Simulation summary

1. Cs₂CuPS₄ (space group Fddd): r2SCAN+rVV10 E(VB) − E(VB−1) 0.00 eV
2. La(SeO4)F (space group C2/m): DFT (r2SCAN) E(VB) − E(VB−1) 0.09 eV
3. F₅GaZr (space group P2₁/c): DFT (r2SCAN) E(VB) − E(VB−1) 0.00 eV
4. AlNaTe₂ (space group I4̄2d): r2SCAN+rVV10 E(VB) − E(VB−1) 0.44 eV
5. Bi₂FrNa₂Rb₃ (space group P3m1): r2SCAN+rVV10 E(VB) − E(VB−1) 0.00 eV
6. C4H8ClF2NO2 (space group P21/c): r2SCAN+rVV10 E(VB) − E(VB−1) 0.00 eV
7. BGaRb₂S₄ (space group Fddd): r2SCAN+rVV10 E(VB) − E(VB−1) 0.00 eV
8. (NH4)2BeF4 (space group Pnma): r2SCAN+rVV10 E(VB) − E(VB−1) 0.00 eV
9. C13H12FNO4 (space group P-1): r2SCAN+rVV10 E(VB) − E(VB−1) 0.01 eV
10. GeLaSe₃ (space group P2₁/c): r2SCAN+rVV10 E(VB) − E(VB−1) 0.18 eV
11. Br₆Fr₂KLa (space group Fm3̄m): r2SCAN+rVV10 E(VB) − E(VB−1) 0.00 eV
12. BrI₂K₃ (space group Immm): r2SCAN+rVV10 E(VB) − E(VB−1) 0.03 eV
13. O₅SrTe₂ (space group P2₁/c): DFT (r2SCAN) E(VB) − E(VB−1) 0.03 eV
14. Li7NbO6 (space group R3): DFT (r2SCAN) E(VB) − E(VB−1) 0.07 eV
15. CuAlZrS4 (space group Imma): DFT (r2SCAN) E(VB) − E(VB−1) 0.00 eV
16. AgBC₄N₄ (silver tetracyanoborate) (space group P4̄3m): DFT (r2SCAN) E(VB) − E(VB−1) 0.00 eV
17. Cs₂F₄KRb (space group P2/m): DFT (r2SCAN) E(VB) − E(VB−1) 0.01 eV
18. CaMg7Si8O24 (space group P1): DFT (r2SCAN) E(VB) − E(VB−1) 0.05 eV
19. BaMg₂P₂ (space group I4/mmm): DFT (r2SCAN) E(VB) − E(VB−1) 0.65 eV
20. Na2CeMgSe4 (space group P2/m): r2SCAN+rVV10 E(VB) − E(VB−1) 0.02 eV
21. BaP₂Sn (space group I4̄2d): r2SCAN+rVV10 E(VB) − E(VB−1) 1.19 eV
22. Cs3Rb2KAs2 (space group P3m1): r2SCAN+rVV10 E(VB) − E(VB−1) 0.08 eV
23. C₁₉H₁₅BrN₂O (space group P1̄): r2SCAN+rVV10 E(VB) − E(VB−1) 0.04 eV
24. Cu₂NaSe₄Ta (space group P4̄2m): r2SCAN+rVV10 E(VB) − E(VB−1) 0.27 eV
25. C₂LaO₆Rb (space group C2/c): DFT (r2SCAN) E(VB) − E(VB−1) 0.17 eV
26. LiMg4V3O12 (space group I-42d): DFT (r2SCAN) E(VB) − E(VB−1) 0.00 eV
27. MgS₂O₇ (magnesium disulfate) (space group P1̄): DFT (r2SCAN) E(VB) − E(VB−1) 0.06 eV
28. CsAgF2 (space group Cmcm): DFT (r2SCAN) E(VB) − E(VB−1) 0.00 eV
29. Cs₂F₅Tl (space group C2/m): DFT (r2SCAN) E(VB) − E(VB−1) 0.00 eV
30. C₁₁H₁₅N₅O₃S (space group P2₁): r2SCAN+rVV10 E(VB) − E(VB−1) 0.01 eV
31. Ba₂O₆RhTe (space group R3̄m): DFT (r2SCAN) E(VB) − E(VB−1) 0.95 eV
32. BrIIn (space group C2): r2SCAN+rVV10 E(VB) − E(VB−1) 0.86 eV